Computed values

Q: What does transition-state theory on rev-vdW-DF2//r²SCAN+rVV10 give for the reaction Mo(MeCp)(CO)2(NO) → Mo(MeCp)(CO)(NO)* + CO* (Mo(MeCp)(CO)2(NO) = dicarbonyl(methylcyclopentadienyl)(nitrosyl)molybdenum) at a full inhibitor layer of butanethiol (bound by BuSH → C4H9* + S* + ½ H2; 2.7 per nm²) on clean W(110) (in-plane cell area 1.48 nm², pressure of the gas 10 Pa) (remark: not checked against measurements; from a constrained structure, not a true saddle; other bonds change too; the inhibitors move aside, over an unknown barrier; the top may be a constrained point on the way into the layer; with estimated vibrations)?
A: The log10 of the net rate per site in s⁻¹, ignoring competing reactions (150 °C) is -10.0, the log10 of the net rate per site in s⁻¹, ignoring competing reactions (250 °C) is -9.0 and the log10 of the net rate per site in s⁻¹, ignoring competing reactions (350 °C) is -8.3.